| formula | system | method | remark | log10 of the rate of passing over the activation barrier in s⁻¹ per available site, gas reactant at 1 Torr, 250 °C | log10 of the rate of passing over the activation barrier in s⁻¹ per available site, gas reactant at 1 Torr, 600 °C |
|---|---|---|---|---|---|
| (2×1) Si(100) with H on every dimer atom, one each | etch step F2(g) → 2 F (together on a further Si), with the surface's Si-Si and Si-H parted (the first reaction of F2 near the Si-Si dimer bond of (*Si)2(*SiH)SiF), surface unit cell of 1.18 nm² | transition-state theory on rev-vdW-DF2//r2SCAN+rVV10 | r2SCAN+rVV10 missed its lab check on barriers; another bond may react more easily; the saddle may be that of another motion | 4.6 | 4.4 |